amorphous Si87Al13 oxynitride with 18% N / r²SCAN (remark: a learned potential made the glass) / static dielectric constant: 5.037
glassy Al–Zr–O (32.6 at.% Al, 6.2 at.% Zr and 61.2 at.% O) / r²SCAN+rVV10 (remark: a learned potential made the glass; this method failed its lab check; its conductivities tend to be low) / Allen-Feldman thermal conductivity (100 K): 0.509 W/(m K) / Allen-Feldman thermal conductivity (150 K): 0.807 W/(m K) / Allen-Feldman thermal conductivity (200 K): 1.04 W/(m K) / Allen-Feldman thermal conductivity (250 K): 1.21 W/(m K) / Allen-Feldman thermal conductivity (400 K): 1.50 W/(m K) / Allen-Feldman thermal conductivity (500 K): 1.60 W/(m K)